Calculated properties

Compound	Space group	System	Method	Surface energy averaged over both terminations [J/m^2]	Isotropic part of the mean tensile surface stress [N/m]
DyAl3	R-3m, #166	(01-12) facet, outermost layer 2 Al, subsurface DyAl and, on the other side, outermost layer Al, subsurface Dy	r2SCAN	1.30	1.4
Hf2InN	P63/mmc, #194	(0001) facet, outermost layer Hf, subsurface N and, on the other side, outermost layer In, subsurface Hf	r2SCAN	1.86	1.9